First-principles data

Crystal	Symmetry	Case	Method	Remark	Result
Tl3AlF6	I4/m	(112) slab	r2SCAN+rVV10	-	surface energy 0.3 J/m2
(Lu6Y6)(Al4Mg2Sc2)(Al6Ga4Si2)O48:Ce garnet	-	-	ΔSCF with PBEsol	-	emission energy 2.488 eV
Ni7Pb4As6	R-3m	(0001) surface	RPBE	-	adsorption energy of H by RPBE 0.47 eV
CoNi4Ga5	R-3m	-	r2SCAN	-	volume 12 Å³/atom
GaN–AlN alloy (12% AlN) doped with Mg to 10^16.5 cm⁻³, grown at 1000 °C, anion share 1 and a hydrogen partial pressure of 10^0 bar, with a post-growth anneal at 1000 °C	-	-	VASP (PBEsol with hybrid band edges)	hydrogen from H2 or its compound with the anion, whichever gives it the lower chemical potential	acceptor level 0.612 eV
Si: silicon with 1 Al, 1 Si and 1 H added, in charge state +2, structure 360b6c	-	-	our DFT code (PBEsol)	-	energy from the start 0.26 eV
YbCu4Ag	F-43m	-	r2SCAN	-	net magnetic moment 0.0 μB/atom
Hg4In3Ga5S16	I-4	(110) slab	r2SCAN+rVV10	-	semilocal ionisation energy 7.06 eV; semilocal electron affinity 5.24 eV
4H-SiC crystal grown at 1800 °C (anion share 1) with Al incorporated at 10^18.8 cm⁻³	-	-	VASP (PBEsol with hybrid band edges)	-	log10 of the holes per cm³ 16.47; acceptor level 0.354 eV; log10 of the compensating charge per cm³ 14.86; supersaturation -0.727 eV
GeNF	R-3m	-	r2SCAN+D4	-	formation energy -1.1 eV/atom
half-Heusler ScPtSb	-	-	r2SCAN	-	net magnetic moment 0.0 μB/atom
SnS with dopant densities of 10^19.42 cm⁻³ for Na and 10^20.7 cm⁻³ for Ge after growth at 200 °C with anion share 1	-	-	HSE (33% exact exchange) defect energies in mass action	in holes, at the solubility limit	log10 of the doping limit per cm³ 17.53